DFT results

PBE run on Nd2Hf2O7 pyrochlore finished: net moment = 0.55 μB/atom
PBEsol run on YGa2InN4 (P2/m, monoclinic) finished: density = 7.265 g/cm³, mean distance to the nearest neighbour = 2.160 Å, lattice constant a = 5.440 Å, lattice constant b = 3.239 Å, lattice constant c = 5.457 Å, β of the conventional cell = 108.4 °